| Crystal | Case | Theory | Remark | Result |
|---|---|---|---|---|
| bare Cu(111) | reaction Zr(NMe2)4 → Zr(NMe2)3* + NMe2* (Zr(NMe2)4 = tetrakis(dimethylamido)zirconium) at a full inhibitor layer of acetic acid (bound by AcOH → C2H3O2* + ½ H2; 6.7 per nm²), less one molecule per cell,, 1.48 nm² cell, gas at 10 Pa | transition-state theory on optB88-vdW//r2SCAN+rVV10 | not checked against measurements; a higher saddle may lie on the way; the inhibitors move aside, over an unknown barrier; the product can fall back, so it assumes a further step that takes 1 s; the top may be a constrained point on the way into the layer; with estimated vibrations | log10 of the site-normalized net reaction rate in s⁻¹ at 150 °C, with competing channels neglected -2.4; log10 of the site-normalized net reaction rate in s⁻¹ at 250 °C, with competing channels neglected -5.3; log10 of the site-normalized net reaction rate in s⁻¹ at 350 °C, with competing channels neglected -7.2 |
| gas-phase reaction TiCp(NEtMe)3 → TiCp(NEtMe)2 + NEtMe | - | ωB97M(2)//PBE0-D3(BJ) | not checked against measurements | bond dissociation enthalpy (BDE) at 298 K 296.1 kJ mol⁻¹ |
| Mo(110), with half a layer of O in threefold hollows (2×1), after adsorbing 21.5 F per nm² | removal of one surface atom as MoO2F2(g), 1.12 nm² cell | RPBE//r2SCAN+rVV10 | not checked against measurements; a rebuilt layer, which a real surface needn't reach; an upper bound | removal energy at the easiest site found, with any ligands taken from the surface 2.25 eV |
| NH3-aided aqueous reaction of water with the GeO2 model cluster Ge(OH)3-OGe(OH)3 that breaks the Ge–O bond | 3 added explicit waters, c(etchant) = 1 mol/L, along the associative path | LC-ωPBE-D3(BJ)/SMD//B3LYP-D4 | this method missed its lab check | Gibbs energy change ΔG for forming the prereaction complex from the separated reactants at 25 °C 8.2 kJ mol⁻¹; relative Gibbs energy of TS1 (Ge-O bond forming and H transfer, 25 °C, separated reactants taken as zero) 26.5 kJ mol⁻¹; free energy of the adduct intermediate relative to the isolated reactants at 25 °C 7.6 kJ mol⁻¹; ΔG of TS2 vs. separated reactants (Ge–O cleavage, 25 °C) 36.0 kJ mol⁻¹; Gibbs free energy of the product complex relative to the separated reactants at 25 °C 17.5 kJ mol⁻¹ |